Simulation summary

With r2SCAN on PBEsol geometries, we obtain for randomly distributed substitutional Pt on Ni sites in NiSi (space group Pnma) (6.2 defects per 100 lattice sites, i.e. 12% of the Ni sublattice) a g(E_F), electronic density of states per atom at the Fermi level of 0.27 states/(eV atom).

Calculations on a free-standing 0.59 nm thick (101) film of MoSi2 (space group I4/mmm) (6 atomic layers, both faces Si-terminated and cut 0.99 Å above the next Mo layer) with r2SCAN yield a g(E_F), electronic density of states per atom at the Fermi level of 0.449 states/(eV atom).

With RPBE on rescaled r2SCAN geometries, we obtain for a free-standing 0.86 nm diameter [010] nanowire of PtSi (space group Pnma) (14 atoms per repeat, as Pt7Si7) (remark: partly reconstructed from the ideal cut) a g(E_F), electronic density of states per atom at the Fermi level of 0.388 states/(eV atom).

Calculations on randomly distributed N interstitials in Co (space group P63/mmc) (6.2 defects per 100 lattice sites, initialized ferromagnetically) with r2SCAN on PBEsol geometries (remark: this functional tends to overestimate metals' moments) yield a g(E_F), electronic density of states per atom at the Fermi level of 0.77 states/(eV atom).

With r2SCAN, we obtain for a free-standing [111] NW (diameter 0.64 nm) of RhSi (space group P213) (20 atoms/cell, cell formula Rh10Si10) a smearing-broadened DOS(E_F) for an in-gap Fermi level of 0.0834 states/(eV atom).

Calculations on a free-standing [0001] NW (diameter 0.87 nm) of TaN (space group P-6m2) (16 atoms/cell, cell formula Ta8N8) with RPBE on rescaled r2SCAN geometries yield a g(E_F), electronic density of states per atom at the Fermi level of 0.342 states/(eV atom).

With LDA on PBEsol geometries, we obtain for randomly placed Co vacancies in CoSi2 (space group Fm-3m) (12.1 per 100 lattice sites, or 36% of the Co sites) a g(E_F), electronic density of states per atom at the Fermi level of 0.28 states/(eV atom).

Calculations on a free-standing 0.67 nm thick (110) film of W (space group Im-3m) (3 atomic layers, with 7 N atoms/nm² adsorbed in an ordered layer on the top face) with PBEsol on rescaled r2SCAN geometries yield a DOS(E_F) normalised by the number of atoms in the conductor of 0.654 states/(eV atom).

With PBEsol, we obtain for amorphous-phase Ir65P35 (prepared by the melt-quenching technique) (remark: a learned potential made the glass) an electronic DOS N(ε_F) per atom of 0.58 states/(eV atom).

Calculations on a free-standing [110] NW (diameter 0.6 nm) of TaAs (space group I41md) (8 atoms/cell, cell formula Ta4As4) with r2SCAN (remark: partly reconstructed from the ideal cut) yield a g(E_F), electronic density of states per atom at the Fermi level of 0.300 states/(eV atom).

Calculations on a freestanding 0.69 nm (100) film of NbAs (space group I41md) (number of atomic layers N = 4) with PBEsol + non-self-consistent spin-orbit coupling on rescaled r2SCAN geometries (remark: a slightly lower magnetic state may exist) yield a g(E_F), electronic density of states per atom at the Fermi level of 0.877 states/(eV atom).

With RPBE on rescaled r2SCAN geometries, we obtain for a free-standing [100] NW (diameter 0.6 nm) of CuAl2 (space group I4/mcm) (12 atoms/cell, cell formula Al8Cu4) (remark: partly reconstructed from the ideal cut) a g(E_F), electronic density of states per atom at the Fermi level of 0.503 states/(eV atom).

With r2SCAN on PBEsol geometries, we obtain for randomly distributed substitutional H on C sites in TiC (space group Fm-3m) (12.0 defects per 100 lattice sites, i.e. 24% of the C sublattice) a g(E_F), electronic density of states per atom at the Fermi level of 0.33 states/(eV atom).

With PBEsol on rescaled r2SCAN geometries, we obtain for a freestanding 0.78 nm (110) film of Mo3Si (space group Pm-3n) (9-atomic-layer slab with two Si-terminated surfaces) a g(E_F), electronic density of states per atom at the Fermi level of 0.589 states/(eV atom).

With PBEsol on rescaled r2SCAN geometries, we obtain for a free-standing 1.9 nm thick (10-10) film of Os (space group P63/mmc) (16 atomic layers, both faces Os-terminated and cut 0.79 Å above the next layer) (remark: functionals differ widely on its moments) a g(E_F), electronic density of states per atom at the Fermi level of 0.821 states/(eV atom).

Calculations on randomly distributed substitutional H on N sites in TiN (space group Fm-3m) (5.8 defects per 100 lattice sites, i.e. 12% of the N sublattice) with PBEsol yield a g(E_F), electronic density of states per atom at the Fermi level of 0.40 states/(eV atom).

With r2SCAN, we obtain for a free-standing [110] NW (diameter 1.02 nm) of NiSi2 (space group Fm-3m) (24 atoms/cell, cell formula Ni8Si16) a g(E_F), electronic density of states per atom at the Fermi level of 0.286 states/(eV atom).

With RPBE on rescaled r2SCAN geometries, we obtain for a freestanding 0.67 nm (110) film of Rh (space group Fm-3m) (thickness: 5 atomic layers, adsorbate: N (ordered, top side only), coverage: 9.8 atoms/nm²) (remark: functionals differ widely on its moments) a DOS(E_F) normalised by the number of atoms in the conductor of 1.90 states/(eV atom).

Calculations on Si lattice sites left vacant at random in WSi2 (space group I4/mmm) (12.2 defects per 100 lattice sites, i.e. 18% of the Si sublattice) with LDA on PBEsol geometries (remark: a cell changed shape, which a film might not allow) yield a g(E_F), electronic density of states per atom at the Fermi level of 0.46 states/(eV atom).

Calculations on a freestanding 2.9 nm (110) film of Mo (space group Im-3m) (number of atomic layers N = 13) with PBEsol + non-self-consistent spin-orbit coupling on rescaled r2SCAN geometries yield a g(E_F), electronic density of states per atom at the Fermi level of 0.662 states/(eV atom).

With r2SCAN, we obtain for a free-standing 0.57 nm diameter [111] nanowire of Cu (space group Fm-3m) (14 atoms per repeat) a g(E_F), electronic density of states per atom at the Fermi level of 0.429 states/(eV atom).

With r2SCAN on PBEsol geometries, we obtain for randomly placed Si atoms on Mo sites in Mo2N (space group I41/amd) (6.2 per 100 lattice sites, or 9% of the Mo sites) (remark: the perfect host distorts too; even the perfect host changes shape in PBEsol, so it may not keep this structure; a cell changed shape, which a film might not allow) a g(E_F), electronic density of states per atom at the Fermi level of 0.49 states/(eV atom).

With PBEsol + non-self-consistent spin-orbit coupling on rescaled r2SCAN geometries, we obtain for a free-standing [100] NW (diameter 0.95 nm) of RhAl (space group Pm-3m) (16 atoms/cell, cell formula Al8Rh8) a g(E_F), electronic density of states per atom at the Fermi level of 0.386 states/(eV atom).

Calculations on a freestanding 1.2 nm (110) film of CoAl (space group Pm-3m) (number of atomic layers N = 6) with PBEsol yield a g(E_F), electronic density of states per atom at the Fermi level of 0.504 states/(eV atom).

Calculations on amorphous-phase Ru80C20 (prepared by the melt-quenching technique) with r2SCAN on PBEsol geometries (remark: not fully relaxed; a learned potential made the glass) yield an electronic DOS N(ε_F) per atom of 0.83 states/(eV atom).

With r2SCAN, we obtain for a free-standing 0.55 nm diameter [001] nanowire of TiSi2 (space group Cmcm) (6 atoms per repeat, as Ti2Si4) (remark: magnetic here, unlike the bulk, perhaps spuriously) a g(E_F), electronic density of states per atom at the Fermi level of 0.512 states/(eV atom).

Calculations on Si lattice sites left vacant at random in ZrSi2 (space group Cmcm) (5.9 defects per 100 lattice sites, i.e. 9% of the Si sublattice) with LDA on PBEsol geometries yield a g(E_F), electronic density of states per atom at the Fermi level of 0.31 states/(eV atom).

With PBEsol on rescaled r2SCAN geometries, we obtain for a free-standing [110] NW (diameter 0.83 nm) of Ta (space group Im-3m) (14 atoms per unit cell) (remark: functionals differ widely on its moments) a g(E_F), electronic density of states per atom at the Fermi level of 1.30 states/(eV atom).

With PBEsol, we obtain for amorphous Rh65B35 (melt-quenched) (remark: not fully relaxed; a learned potential made the glass) an electronic DOS N(ε_F) per atom of 0.82 states/(eV atom).

With RPBE on rescaled r2SCAN geometries, we obtain for a free-standing [100] NW (diameter 0.85 nm) of TiAl (space group P4/mmm) (indices of the four-atom cell, 14 atoms per repeat, as Al7Ti7) (remark: another spin state competes) a g(E_F), electronic density of states per atom at the Fermi level of 0.685 states/(eV atom).

Calculations on Ru lattice sites left vacant at random in Ru2Si (space group Pnma) (6.2 defects per 100 lattice sites, i.e. 9% of the Ru sublattice) with PBEsol yield a g(E_F), electronic density of states per atom at the Fermi level of 0.82 states/(eV atom).

With PBEsol on rescaled r2SCAN geometries, we obtain for a free-standing [110] NW (diameter 1.04 nm) of Au (space group Fm-3m) (14 atoms per unit cell) a g(E_F), electronic density of states per atom at the Fermi level of 0.423 states/(eV atom).